Calculated properties

Within r2SCAN+D3(BJ), a neutral V vacancy in a sheet of VPO5 (28-atom cell) (remark: doubtful) is found to have a CBM depth below vacuum of 7.70 eV.

Within HISS, the TiGeN2O (010) surface (Cc) (slab thickness = 12.0 Å) is found to have a CBM depth below vacuum of 2.74 eV.